In experiments on YSi (Cmcm), the density is 4.515 g/cm³ (X-ray). At the r²SCAN level, CrB-type yttrium monosilicide shows a density of 4.47 g/cm³, an energy above competing phases of -77 meV/atom, a cohesive energy of 5.29 eV/atom and a states at Fermi level of 0.48 per eV per atom.
According to DD-r2SCANH with spin-orbit coupling, CuCd2GaS4 [Cm] has an excess of the least direct gap over the band gap by DD-r2SCANH of 0.00 eV.